DFT results

* (0001) facet of LaF$_{3}$, ligand transfer F* + HCl → Cl* + HF, which hands Cl to a top La atom (originally bonded to 9 F), surface area of 1.33 nm² per cell: r2SCAN+rVV10 interatomic Cl-La distance in the activated complex (bond made by the reaction) 3.59 Å, interatomic H-F distance in the activated complex (bond made by the reaction) 1.07 Å, H-Cl separation at the saddle point (bond broken in the reaction) 1.61 Å, F-La interatomic distance at the saddle point, shorter of two bonds the reaction breaks 2.51 Å, r‡(F-La), longer of two cleaved bonds 2.87 Å, lower limit of the imaginary vibrational frequency at the transition state 57 1/cm